According to r²SCAN with HSE06 band edges, substitutional Mn on the Ti site (Mn_Ti) in anatase TiO2 (I41/amd) (in the growth that favours it most, with chemical potentials relative to the elements of -4 eV for Mn and -7.8 eV for Ti) (remark: not checked against measurements) has a defect formation energy at the valence band maximum (q = +3) of -1.35 eV, a defect formation energy at the valence band maximum (q = +1) of -0.17 eV, a defect formation energy at the valence band maximum (q = 0) of 0.43 eV, a defect formation energy at the valence band maximum (q = -1) of 3.17 eV and an energy of defect formation with the Fermi level at the gap centre of 0.43 eV.

According to r²SCAN + defect scattering theory, an Al vacancy defect (Vac_Al) in Al1 Pt1 (P213) (remark: not checked against measurements; only the initial slope, as a whole at.% may add far less; spin-orbit coupling would change it) has a dρ_0/dc (c → 0) of 206 μΩ cm per at.%.

According to optB88-vdW//r²SCAN+rVV10, (1-ethyl-1,4-cyclohexadiene)(ethylbenzene)ruthenium adsorbed on a full inhibitor layer of ethanol (bound by EtOH → C2H5O* + ½ H2; 6.7 per nm²) on TiN(100) (clean surface) (1.78 nm² cell) (remark: not checked against measurements; its electronic state is in doubt) has an E_ads of the molecule (negative = bound) of -0.81 eV.

According to r²SCAN+rVV10, (diisopropylamino)silane adsorbed on a full inhibitor layer of aniline (bound by aniline → C6H6N* + ½ H2; 2.6 per nm²), less one molecule per cell, on pristine Mo(110) (1.54 nm² cell) (remark: not checked against measurements) has an E_ads of the molecule (negative = bound) of -3.58 eV.

At the r²SCAN level, substitutional Zr on the Al site (Zr_Al) in Al1 N1 (in its lowest form at each charge) (remark: not checked against measurements) shows a relaxation volume for q = -1, EF at the VBM of 11.0 Å3, a relaxation volume of the defect with charge -1, electron chemical potential at the CBM of 4.3 Å3, a formation energy shift per percent of tensile biaxial (001) strain, q = -1, at EF = EV of -401 meV/% and a dE_f/dε (uniaxial stress ∥ [100], tensile ε > 0, q = -1, EF = E_VBM) of -143 meV/%.

At the CCSD(T)//ωB97X-D3(BJ) level, gaseous NbF2 (name: niobium difluoride) (remark: not checked against measurements) shows a vertical ionisation energy (VIE) of 8.28 eV, an AIE of 8.16 eV, a vertical EA of 1.06 eV, an EA_adiab of 1.11 eV and a negative-ion vertical detachment energy of 1.14 eV.

At the HISS level, substitutional Re on the Si site (Re_Si) in α-quartz SiO2 (P3221) (net spin 2 μB at charge +1 and 1 μB at charge 0) (remark: such barriers missed their lab check, and real ones can be far lower) shows an electron capture barrier from Marcus theory (initial charge state +1) of 1.59 eV and a non-radiative hole-capture barrier by Marcus theory, starting from charge state 0 of 1.48 eV.

According to harmonic transition-state theory on rev-vdW-DF2, the dissociation of adsorbed WO(OH)Cl2 into adsorbed WO2Cl2 and H on W(110) (remark: this method missed its lab check on barriers) has a log₁₀ of the forward rate constant kf (s⁻¹) at 200 °C of 8.0, a log₁₀ of the forward rate constant kf (s⁻¹) at 300 °C of 8.7 and a log₁₀ of the forward rate constant kf (s⁻¹) at 400 °C of 9.3.

At the r²SCAN+rVV10//rev-vdW-DF2 level, CCC(ads) on O-precovered Ru(10-15) with an O areal density of 14.8 × 10^14 cm⁻² (1.35 nm² cell) (remark: the same calculation in rev-vdW-DF2 missed its lab check on clean surfaces; the layer rearranges into a higher form than its reference, and a lower one may exist; the search may have missed a lower arrangement of the layer) shows a formation energy with CH4(g) and H2(g) as reference states of 8.58 eV and an adsorption energy relative to that on the clean surface (positive = destabilized) of 4.31 eV.

At the r²SCAN level, NiAs-type PtBi (r2SCAN structure) shows an areal ballistic conductance for transport normal to the (0001) plane of 0.692 ×10¹⁵ S/m², an areal ballistic conductance for transport normal to the (10-10) plane of 0.800 ×10¹⁵ S/m², an areal ballistic conductance for transport normal to the (11-20) plane of 0.814 ×10¹⁵ S/m² and an areal ballistic conductance for transport normal to the (10-11) plane of 0.761 ×10¹⁵ S/m².

At the PBE0-D3(BJ)/SMD//B3LYP-D4 level, the aqueous cleavage of the Ga-P bond of GaCl2(H2O)-PH2 (a cluster model of GaP) by OH⁻ (3 further explicit waters, etchant at 1 mol/L, hydrolysis) (remark: this method missed its lab check; the metal has fewer neighbors than in many solids, so may react far more easily than its film; the metal may hold too few waters; ωB97M-V's barriers on metals are below measured ones) shows an effective activation Gibbs energy at 25 °C (maximum rise above the lowest preceding minimum, reactants included) of 108.0 kJ mol⁻¹ and a base-10 logarithm of the per-bond Eyring rate in s⁻¹ at 25 °C and an etchant concentration of 1 mol L⁻¹ of -6.1.

At the transition-state theory with Eckart tunneling on r²SCAN-D4//ωB97X-D3(BJ) level, the protonolysis reaction SiH2Cl2(g) + CH3OH(g) → SiHCl2OCH3(g) + H2(g) (remark: the same calculation in ωB97M-V missed its lab check on rates) shows a log10(k∞/cm³ molecule⁻¹ s⁻¹) at 100 °C of -27.4, a log10(k∞/cm³ molecule⁻¹ s⁻¹) at 200 °C of -24.7, a log10(k∞/cm³ molecule⁻¹ s⁻¹) at 300 °C of -22.9 and a log10(k∞/cm³ molecule⁻¹ s⁻¹) at 400 °C of -21.6.

At the RPBE + transition-state theory with r²SCAN vibrations level, substitutional Hf on the Si sublattice paired with a single Si vacancy in Hf1 Si1 (Pnma) (remark: the same calculation in r2SCAN missed its lab check on diffusion in compounds) shows a log10 of the defect diffusion coefficient along the b axis in cm²/s at 300 °C of -18.1.

According to r²SCAN+rVV10, Ru substituting for Pd in freestanding pentagonal-structured monolayer PdSe2 has a stable defect charge q (EF = midgap) of 0.00 e.

At the r²SCAN level, a Zn atom (bonded to 4 O at 1.89 to 2.06 Å) in amorphous oxide of In and Zn in the atomic ratio 1:3 (defect-free, quenched sample 1) (remark: such values missed their lab check; a learned potential made the glass) shows a ⁶⁷Zn NMR quadrupolar coupling parameter C_Q of 34.1 MHz and an EFG asymmetry parameter η of 0.56.

According to r²SCAN+rVV10, a single W interstitial in the interior of a freestanding, 2% biaxially compressed 2H-WS2 monolayer has a stable defect charge q (EF = midgap) of 0.00 e.

According to optB88-vdW//rev-vdW-DF2, cyclo[CH2CH2CHCHCH2CHCHCH]* → cyclo[CH2CHCHCHCH2CHCHCH]* + H* on Rh(111) (remark: the same calculation in rev-vdW-DF2 missed its lab check) has an Ea from the adsorbed reactant of 0.50 eV.

At the HSE06 on r²SCAN geometries level, an O atom (bonded to 1 Ga and 2 Zn; 3.11 Å from the defect) at interstitial H (charge -1; as a hydroxyl; nearest metals Zn at 2.2 Å, Zn at 2.4 Å, Zn at 2.4 Å, Ga at 2.6 Å and In at 2.9 Å) in amorphous In-Ga-Zn-O (In:Ga:Zn = 1:1:4) (remark: such values missed their lab check; a learned potential made the glass; it may ionize in a larger cell; metals trap two of the electrons, and in HSE06 such forms are almost never as stable as charge +1) shows an oxygen-17 quadrupolar coupling C_Q of 4.23 MHz.

According to r²SCAN, Cl on C's site in 4H-SiC (P63mc) (on the hexagonal site of C, net spin 0 μB at charge +1 and 1 μB at charge 0) (remark: the spin is unsure; this method missed its lab check) has a donor level (+/0) above Ev of 2.04 eV and a donor level (+/0) below Ec of 0.56 eV.

According to ωB97M-V//ωB97X-D3(BJ), the gas-phase dissociative ionization e⁻ + SeHCl → SeCl⁺ + H + 2 e⁻ (remark: not checked against measurements) has a thermochemical reaction threshold ΔE(0 K) of 12.30 eV.

According to ωB97M-V//ωB97X-D3(BJ), gaseous Ni(CO)4 (name: tetracarbonylnickel) has a contribution of nickel 3d atomic orbitals to the molecular orbital that loses an electron on vertical ionization of 71 %, a contribution of carbon 2p atomic orbitals to the molecular orbital that loses an electron on vertical ionization of 12 %, a contribution of oxygen 2p atomic orbitals to the molecular orbital that loses an electron on vertical ionization of 8 %, a contribution of carbon 2s atomic orbitals to the molecular orbital that loses an electron on vertical ionization of 6 % and an RMS radius of the vertically ionized orbital of 1.3 angstrom.

According to transition-state theory on optB88-vdW//r²SCAN+rVV10 (no better than guessing on published processes), the initial uptake of MoF6 after the inhibitor aniline (100 Pa; a full layer wherever it stays) on clean W(110) vs. a-Si3N4 bearing 4.3 NH2/nm² and 4.3 NH/nm² (precursor at 10 Pa) (remark: r2SCAN+rVV10 missed its lab check on sticking probabilities; first steps on ideal surfaces, not a film's selectivity; one patch of a glass that a learned potential made; the slab has a lower form; this approach missed its lab check on selectivity; uptake on W(110) may be too high) has a log10 of the ratio of the uptake rate on W(110) to that on Si3N4 at 250 °C of 0.5 and a log10 of the ratio of the uptake rate on W(110) to that on Si3N4 at 400 °C of 1.8.

According to harmonic transition-state theory on r²SCAN+rVV10//rev-vdW-DF2, the reaction SiCH3* → CH3* + Si* on Si-terminated C49-TiSi2(021) (axes a < c < b) (remark: the same calculation in rev-vdW-DF2 missed its lab check on barriers) has a log₁₀ of the forward rate constant kf (s⁻¹) at 200 °C of -4.7, a log₁₀ of the forward rate constant kf (s⁻¹) at 300 °C of -1.6, a log₁₀ of the forward rate constant kf (s⁻¹) at 400 °C of 0.6 and a common logarithm of the rate constant of the back reaction in s⁻¹ per site, at 300 °C and unit coverages of -1.8.

At the GGA-PBEsol level, a pseudomorphic Nb overlayer on Ag(100) (remark: the same calculation in r2SCAN+rVV10 missed its lab check on wetting; the program warned about an electronic state) shows a monolayer binding energy per adatom, relative to atoms in vacuum, for the first ML (> 0 if bound) of 6.38 eV.